MnFe2Co in I4/mmm by r²SCAN => largest atomic moment 3.55 μB, magnetisation 0.69 T, size of the spin polarisation at Fermi level 34 %, lead of parallel spins over the best other order -36 meV per magnetic atom
MgSc2TaS6 in P-1 by r2SCAN+rVV10 => volume 20.2 Å³/atom
Ag2IrWO6 in P-1 by r²SCAN => formation energy -1.20 eV/atom
HfNbMn3Ga in P63mc, (21-30) surface by r²SCAN => work function 3.86 eV
Y2SiI2 in P-3m1 by r²SCAN => volume 33.8 Å³/atom
YCrNbO7 in P-1 by r2SCAN+rVV10 => computed least direct gap 2.84 eV
Rb2MgSnTe4 in I-42m by r2SCAN+rVV10 => magnetic moment 0.00 μB/atom
Sc2TiCoC3 in P4/mmm by GGA-PBEsol => bulk modulus 180 GPa
K2Cu4Fe2S5 in I4/mmm by GGA-PBEsol => bulk modulus 61 GPa
Mn2AlO2F3 in P-1 by r2SCAN+U => largest atomic moment 4.28 μB, magnetisation 0.00 T, lead of parallel spins over the best other order -21 meV per magnetic atom
MnCoAsF in P4mm by PET-OMat, harmonic, on a structure that the potential relaxed and DFT didn't => lowest optical phonon at Γ (negative if imaginary) by a learned potential -63 cm⁻¹, highest phonon at Γ without the LO shift by a learned potential 542 cm⁻¹, top of the phonon spectrum by a learned potential 542 cm⁻¹
Mg3TiO5 in C2 by r²SCAN => volume 10.3 Å³/atom
V2SiO4 in Imma, (120) surface by r2SCAN+U => work function 3.93 eV
U2Ir3Zn in P63/mmc by r²SCAN => largest atomic moment 1.79 μB, magnetisation 0.46 T, size of the spin polarisation at Fermi level 48 %, lead of parallel spins over the best other order 24 meV per magnetic atom
NaBeSb in P4/nmm by r²SCAN => computed band gap 0.72 eV
lanthanum sulfide in P-4m2 by r2SCAN+rVV10 => computed band gap 0.91 eV [expt.: La2S3 (phase not stated): band gap = 2.8 eV]
ScB3S6 in P63/m by r2SCAN+rVV10 => volume 21.5 Å³/atom
AgFe4F14 in P-1 by r2SCAN+U => largest atomic moment 4.06 μB, magnetisation 0.00 T, lead of parallel spins over the best other order -131 meV per magnetic atom
Ta2NbCo9 in P-3m1, double counting: fixed, bands: r2scan, kelvin: 600 by r2SCAN+DMFT at 600 K with a fixed double counting, paramagnetic => paramagnet's gap by DMFT 0.0 eV, mass enhancement by DMFT 1.41, paramagnet's largest lasting local moment along one axis by DMFT 0.16 μB, largest instantaneous local moment along one axis by DMFT 1.71 μB
CoPd5Te in P4/mmm, double counting: fixed, bands: r2scan, kelvin: 600 by r2SCAN+DMFT at 600 K with a fixed double counting => magnetic ions' share of the states at the poorer edge of the gap by DMFT, taken as 0 if there is no gap or a wide band sets it 0.00 %
orthorhombic SiP in Cmc21 by r2SCAN+rVV10 => bulk modulus 36 GPa
HgTeS3 in P21 by r²SCAN => mass that the first step takes up as O2 13.2 %
SrCuS2O6 in P21 by r²SCAN (remark: the magnetic order is undecided) => largest atomic moment 0.68 μB, magnetisation 0.02 T, size of the spin polarisation at Fermi level 32 %, lead of parallel spins over the best other order 0.0 meV per magnetic atom
YC3N5 in P-1 by r2SCAN+rVV10 => density 3.61 g/cm³, energy above competing phases 54 meV/atom, cohesive energy 6.27 eV/atom